Simulation summary

formula  space group  method  remark  result
CaSc2Se4  I422  PET-OMAD-S (machine-learned potential)  doubtful: the cell is unstable against strain in DFT  elastic stiffness c11 12.67 GPa; elastic stiffness c12 54.88 GPa; elastic stiffness c13 13.23 GPa; elastic stiffness c33 117.6 GPa; elastic stiffness c44 -17.39 GPa
RbBrF2  P63/mmc  SevenNet-0 (machine-learned potential)  -  elastic stiffness c11 17.74 GPa; elastic stiffness c12 10.87 GPa; elastic stiffness c13 16.33 GPa; elastic stiffness c33 52.43 GPa; elastic stiffness c44 0.22 GPa
Na2TlPSe4  I-42m, No. 121  MACE-MPA-0 (machine-learned potential)  -  elastic stiffness c11 34.24 GPa; elastic stiffness c12 13.63 GPa; elastic stiffness c13 13.26 GPa; elastic stiffness c33 22.45 GPa; elastic stiffness c44 3.60 GPa
Ag6As2O6SeS  R3  DFT (PBEsol)  doubtful: the cell is unstable against strain in DFT  elastic stiffness c11 64.39 GPa; elastic stiffness c12 36.93 GPa; elastic stiffness c13 18.93 GPa; elastic stiffness c33 38.26 GPa; elastic stiffness c44 -13.19 GPa
Ba2OsBiO6  R-3, No. 148  SevenNet-l3i5+D3(BJ) (machine-learned potential)  not the ground state  elastic stiffness c11 154.1 GPa; elastic stiffness c12 160.5 GPa; elastic stiffness c13 103.5 GPa; elastic stiffness c33 164.1 GPa; elastic stiffness c44 8.43 GPa
Hf2ZnGa  Fm-3m, No. 225  PET-MAD-S 1.6 (machine-learned potential)  doubtful: the cell is unstable against strain in DFT  elastic stiffness c11 109.5 GPa; elastic stiffness c12 117.8 GPa; elastic stiffness c44 62.25 GPa
ScZnCoGa  F-43m, No. 216  SevenNet-0 (machine-learned potential)  -  elastic stiffness c11 90.88 GPa; elastic stiffness c12 101.3 GPa; elastic stiffness c44 14.46 GPa
AlZr2Sn  I4/mmm  MACE-MPA-0 (machine-learned potential)  -  elastic stiffness c11 108.4 GPa; elastic stiffness c12 125.7 GPa; elastic stiffness c13 88.83 GPa; elastic stiffness c33 183.0 GPa; elastic stiffness c44 66.44 GPa
CaSiP2  I-42d, No. 122  DFT (PBEsol)  doubtful: the cell is unstable against strain in DFT  elastic stiffness c11 150.1 GPa; elastic stiffness c12 59.15 GPa; elastic stiffness c13 40.24 GPa; elastic stiffness c33 50.62 GPa; elastic stiffness c44 22.31 GPa
AlPdNiIn  F-43m, No. 216  SevenNet-l3i5 (machine-learned potential)  -  elastic stiffness c11 133.3 GPa; elastic stiffness c12 140.2 GPa; elastic stiffness c44 -1.71 GPa
Ba2STe  R3m, No. 160  DFT (PBEsol)  -  elastic stiffness c11 26.67 GPa; elastic stiffness c12 20.62 GPa; elastic stiffness c13 20.56 GPa; elastic stiffness c33 38.63 GPa; elastic stiffness c44 -1.18 GPa
BiNbO4 (bismuth niobate)  I4_1/a, No. 88  DFT (PBEsol)  doubtful: the cell is unstable against strain in DFT  elastic stiffness c11 196.5 GPa; elastic stiffness c12 136.0 GPa; elastic stiffness c13 72.62 GPa; elastic stiffness c33 163.2 GPa; elastic stiffness c44 25.76 GPa
RbLi2Sb  Fm-3m  SevenNet-l3i5 (machine-learned potential)  -  elastic stiffness c11 45.78 GPa; elastic stiffness c12 14.56 GPa; elastic stiffness c44 -16.92 GPa
BaZrRhAl  F-43m  DFT (PBEsol)  doubtful: the cell is unstable against strain in DFT  elastic stiffness c11 113.4 GPa; elastic stiffness c12 81.76 GPa; elastic stiffness c44 -15.43 GPa
BaRuAs2  R-3m, No. 166  SevenNet-0 (machine-learned potential)  doubtful: it relaxed to a cell whose proportions differ from the given one's by over 8%  elastic stiffness c11 102.6 GPa; elastic stiffness c12 116.6 GPa; elastic stiffness c13 56.10 GPa; elastic stiffness c33 88.16 GPa; elastic stiffness c44 13.25 GPa
Na2CdO2  I4/mmm, No. 139  PET-OMat-S (machine-learned potential)  -  elastic stiffness c11 65.51 GPa; elastic stiffness c12 19.75 GPa; elastic stiffness c13 20.46 GPa; elastic stiffness c33 160.2 GPa; elastic stiffness c44 -2.06 GPa
Ba2SbO6  Fm-3m, No. 225  DFT (PBEsol)  -  elastic stiffness c11 69.03 GPa; elastic stiffness c12 38.06 GPa; elastic stiffness c44 -2.16 GPa
RhPt2Ge2  P-3m1  SevenNet-l3i5 (machine-learned potential)  doubtful: the cell is unstable against strain in DFT  elastic stiffness c11 115.0 GPa; elastic stiffness c12 92.43 GPa; elastic stiffness c13 128.3 GPa; elastic stiffness c33 188.5 GPa; elastic stiffness c44 -44.43 GPa
BaLaRuO4  I4mm, No. 107  DFT (PBEsol)  doubtful: the cell is unstable against strain in DFT  elastic stiffness c11 119.4 GPa; elastic stiffness c12 263.0 GPa; elastic stiffness c13 88.80 GPa; elastic stiffness c33 288.6 GPa; elastic stiffness c44 54.88 GPa
Ag2PbSe2O8  R-3m  DFT (PBEsol)  doubtful: the cell is unstable against strain in DFT  elastic stiffness c11 83.09 GPa; elastic stiffness c12 55.71 GPa; elastic stiffness c13 54.67 GPa; elastic stiffness c33 97.31 GPa; elastic stiffness c44 -10.23 GPa
ZrCr2SiC4  P3m1, No. 156  DFT (PBEsol)  -  elastic stiffness c11 308.0 GPa; elastic stiffness c12 174.3 GPa; elastic stiffness c13 130.7 GPa; elastic stiffness c33 284.3 GPa; elastic stiffness c44 -0.32 GPa
TaMo3CN3  P3m1, No. 156  SevenNet-0 (machine-learned potential)  -  elastic stiffness c11 270.4 GPa; elastic stiffness c12 205.0 GPa; elastic stiffness c13 228.7 GPa; elastic stiffness c33 438.2 GPa; elastic stiffness c44 -9.95 GPa
MgSnZn2Te4  I-4, No. 82  PET-OMAD-S (machine-learned potential)  -  elastic stiffness c11 48.54 GPa; elastic stiffness c12 36.10 GPa; elastic stiffness c13 31.77 GPa; elastic stiffness c33 41.45 GPa; elastic stiffness c44 -16.93 GPa
ScAg2Ga2  I4/mmm, No. 139  hybrid DFT (HSE06)  doubtful: the cell is unstable against strain in DFT  elastic stiffness c11 43.09 GPa; elastic stiffness c12 141.9 GPa; elastic stiffness c13 71.94 GPa; elastic stiffness c33 127.5 GPa; elastic stiffness c44 29.46 GPa
YZr2NbO8  I-4, No. 82  DFT (PBEsol)  -  elastic stiffness c11 327.6 GPa; elastic stiffness c12 103.2 GPa; elastic stiffness c13 87.49 GPa; elastic stiffness c33 293.6 GPa; elastic stiffness c44 27.43 GPa
SnGe4C  I-4m2, No. 119  DFT (PBEsol)  doubtful: the cell is unstable against strain in DFT  elastic stiffness c11 74.30 GPa; elastic stiffness c12 99.13 GPa; elastic stiffness c13 57.01 GPa; elastic stiffness c33 118.1 GPa; elastic stiffness c44 46.20 GPa
V2In2N  R-3m, No. 166  DFT (PBEsol)  doubtful: the cell is unstable against strain in DFT  elastic stiffness c11 41.68 GPa; elastic stiffness c12 -73.88 GPa; elastic stiffness c13 166.7 GPa; elastic stiffness c33 212.0 GPa; elastic stiffness c44 48.55 GPa
LuPd2Ga2  I4/mmm, No. 139  SevenNet-l3i5 (machine-learned potential)  doubtful: the cell is unstable against strain in DFT  elastic stiffness c11 101.3 GPa; elastic stiffness c12 111.5 GPa; elastic stiffness c13 104.3 GPa; elastic stiffness c33 154.4 GPa; elastic stiffness c44 19.95 GPa
Mg3Ti4Al  P4/mmm, No. 123  MACE-MPA-0 (machine-learned potential)  doubtful: it relaxed to a cell whose proportions differ from the given one's by over 8%  elastic stiffness c11 52.24 GPa; elastic stiffness c12 91.79 GPa; elastic stiffness c13 69.47 GPa; elastic stiffness c33 108.6 GPa; elastic stiffness c44 68.86 GPa
MgScIrPb  F-43m, No. 216  DFT (PBEsol)  -  elastic stiffness c11 104.0 GPa; elastic stiffness c12 114.6 GPa; elastic stiffness c44 53.84 GPa
HfTa3P2  I4mm, No. 107  PET-OMAD-S (machine-learned potential)  doubtful: the cell is unstable against strain in DFT  elastic stiffness c11 208.8 GPa; elastic stiffness c12 216.9 GPa; elastic stiffness c13 130.4 GPa; elastic stiffness c33 395.2 GPa; elastic stiffness c44 69.20 GPa
Zr2Si3C4Ge  I-4m2, No. 119  MACE-MPA-0 (machine-learned potential)  -  elastic stiffness c11 207.5 GPa; elastic stiffness c12 49.03 GPa; elastic stiffness c13 121.5 GPa; elastic stiffness c33 218.0 GPa; elastic stiffness c44 -11.14 GPa